First-principles data

- Ni3Al [Pm-3m], randomly placed Al vacancies, 2.9 per 100 lattice sites, or 12% of the Al sites, begun with parallel moments: LDA on PBEsol geometries (remark: any ferromagnetism of this host is weak, and may not be real) Fermi-level DOS per atom 1.1 states/(eV atom)
- Al₃Cu₂ [P3̄m1], isolated 1 nm thick (0001) slab, 10 atomic planes, both surfaces ending in Al 0.95 Å above the adjacent Cu plane as cut: PBEsol on rescaled r²SCAN geometries Fermi-level DOS per atom 0.487 states/(eV atom)
- Ni₂Si [Pnma], isolated 0.74 nm thick (100) slab, 18-atomic-layer slab with two Ni-terminated surfaces, each cleaved 0.63 Å above the underlying Ni layer: DFT-r2SCAN Fermi-level DOS per atom 0.586 states/(eV atom)
- Ni [Fm3̄m], isolated 0.2 nm thick (111) slab, 1-atomic-layer slab: RPBE on rescaled PBEsol geometries Fermi-level DOS per atom 2.29 states/(eV atom)
- Ta [Im3̄m], random substitution of tantalum by iodine, concentration of 6.0 per 100 host sites: DFT-PBEsol Fermi-level DOS per atom 1.1 states/(eV atom)
- Co₂Si [Pnma], random substitution of cobalt by silicon, 5% of Co sites or 3.1 defects per 100 total sites, initial magnetic moments parallel: DFT-PBEsol (remark: any ferromagnetism of this host is weak, and may not be real) Fermi-level DOS per atom 0.76 states/(eV atom)
- TiAl₃ [I4/mmm], site-exchange disorder, D0₂₂, long-range order parameter S = 0.89 (S = 1 fully ordered, S = 0 random), ferromagnetic starting moments: r²SCAN on PBEsol geometries (remark: this functional tends to overestimate metals' moments; relaxed without spin) Fermi-level DOS per atom 0.44 states/(eV atom), ΔE per atom with respect to the ideal crystal 0.058 eV atom⁻¹
- Rh [Fm3̄m], random substitution of rhodium by palladium, concentration of 5.8 per 100 host sites: LDA on PBEsol geometries Fermi-level DOS per atom 1.3 states/(eV atom)
- Al₂Au [Fm3̄m], isolated 3.12 nm thick (111) slab, 27 atomic planes, both surfaces ending in Al 0.87 Å above the adjacent Au plane as cut: DFT-r2SCAN Fermi-level DOS per atom 0.525 states/(eV atom)
- Al₂Cu [I4/mcm], random substitution of aluminum by titanium, concentration 4% on the aluminum sublattice, 2.9 per 100 sites overall: LDA on PBEsol geometries Fermi-level DOS per atom 0.36 states/(eV atom)
- Pt [Fm-3m], free-standing 0.68 nm thick (111) film, 3 atomic layers, with 7.5 H atoms/nm² adsorbed in an ordered layer on the top face: RPBE on rescaled PBEsol geometries density of states at the Fermi energy per conductor atom 1.87 states/(eV atom)
- VSi₂ [P6₂22], isolated 1.05 nm thick (0001) slab, thickness of 5 atomic planes: DFT-r2SCAN (remark: magnetic here, unlike the bulk, perhaps spuriously) Fermi-level DOS per atom 0.375 states/(eV atom)